Crystal, Space group, Case, Functional, Remark, Result
Ca2Mn3CuGe4, No. 115, "(001) facet, a half-occupied layer of Ca termination above Ge and 2 Mn", r2SCAN, -, WF 2.70 eV
FeGe2, No. 225, "(110) facet, FeGe2 termination above FeGe2", r2SCAN, -, on-site magnetic moment μ of the outermost Fe atoms 2.66 μB
Pt9Ga3B4, No. 190, "V_B[0], Wyckoff position 2c at (1/3, 2/3, 0.25), B-rich limit", r2SCAN, -, defect formation energy 0.44 eV
LaAgOS, No. 129, "(102) facet, AgO termination above S, from the bulk band edges", r2SCAN, -, valence band maximum below the vacuum level 4.79 eV
Mg2SnGeN4, No. 31, Al_Sn, HSE06, further charges may be stable, (0/1−) charge transition level above the VBM 0.75 eV; (0/1−) charge transition level below the CBM 1.98 eV
TbCu4In, No. 216, "(110) facet, a half-occupied layer of Cu termination above TbCu2In", r2SCAN, -, displacement of surface copper atoms away from the middle of the slab -0.31 Å
In4AsP3, Amm2, interstitial H, DD-RSH-CAM, -, (1+/0) charge transition level above the VBM 1.14 eV; (1+/0) charge transition level below the CBM 0.00 eV
ScRh3C, Pm-3m, "(111) surface, ending in C over ScRh3 and, on the other side, ending in ScRh3 over C", r2SCAN, -, mean E_surf 2.10 J m-2; mean direction-averaged surface stress (tensile positive) 2.0 N/m
Sc2Rh4InAl, No. 123, "(101) facet, Rh termination above 2 Sc", r2SCAN, -, WF 3.59 eV
CaLaMgZn, No. 99, "(001) facet, Ca termination above Zn and, on the other side, Mg termination above La", r2SCAN, -, mean E_surf 0.64 J m-2; mean direction-averaged surface stress (tensile positive) 0.7 N/m
feldspar-type SrGa2Si2O8, -, "Mg_Ga, 8f (0.13, 0.07, 0.88), growth conditions giving the lowest defect formation energy", r2SCAN with HSE06 band edges, further charges may be stable, ΔEf(q = 0) with the Fermi energy at the VBM 1.70 eV; ΔEf(q = -1) with the Fermi energy at the VBM 3.77 eV
m-ZrO2, -, H_i–N_O complex, PBE0, N_O–H_i(+5) may not be converged, (5+/2+) charge transition level above the VBM 1.60 eV
MgGa2SnAs4, No. 121, "(001) facet, a half-occupied layer of Ga termination above 2 As, from the bulk band edges", HSE06, -, valence band maximum below the vacuum level 5.22 eV
zinc blende BN, -, "He_i diffusion, net charge 0", r2SCAN, this method missed its lab check, 3D migration barrier 2.39 eV
monoclinic RbTaO3, C2/m, interstitial H, HSE06, -, (1+/1−) charge transition level above the VBM 4.08 eV; (1+/1−) charge transition level below the CBM 1.05 eV
monoclinic HfO2, No. 14, Ba_Hf–Al_Hf complex, HSE06, -, metastable (2−/3−) charge transition level above the VBM 2.29 eV; metastable (2−/3−) charge transition level below the CBM 3.40 eV
La2SnO5, No. 62, "(100) facet, 2 O termination above LaSnO", r2SCAN, -, surface energy γ 1.14 J m-2
VMn2NiP2, No. 26, "(010) facet, Mn termination above P", r2SCAN, -, mean in-plane tensile surface stress 1.5 N/m
Li3SbO4, No. 13, "C_O, at (x, y, z) = (0.28, 0.4, 0.51), Wyckoff 4g", HSE06, further charges may be stable, (4+/2+) charge transition level above the VBM 2.26 eV; (4+/2+) charge transition level below the CBM 2.89 eV; (2+/0) charge transition level above the VBM 2.77 eV; (2+/0) charge transition level below the CBM 2.38 eV; (0/1−) charge transition level above the VBM 3.27 eV; (0/1−) charge transition level below the CBM 1.87 eV
Li5TaO5, C2/m, W on Ta's site, DD-RSH-CAM, -, (1+/0) charge transition level above the VBM 4.39 eV; (1+/0) charge transition level below the CBM 2.92 eV; (0/1−) charge transition level above the VBM 5.40 eV; (0/1−) charge transition level below the CBM 1.91 eV
Ca5Bi3F, No. 140, Bi_F, r2SCAN+rVV10 with HSE06 band edges, further charges may be stable, number of unpaired spins in charge state 0 0.00; number of unpaired spins in charge state -1 1
rutile TiO2, P42/mnm, vacancy of O next to a vacancy of Ti, HSE06, sensitive to the host's soft mode; the host may rearrange around v_O–v_Ti(+1), net spin magnetic moment ms at defect charge +1 1 μB
Cu2HfTe3, No. 12, "Hf_i, under the most favorable growth conditions for the defect", r2SCAN with HSE06 band edges, further charges may be stable, formation energy with the Fermi level at midgap 3.21 eV
bixbyite In2O3, -, "K_i diffusion, singly positive", r2SCAN, -, 3D migration barrier 1.91 eV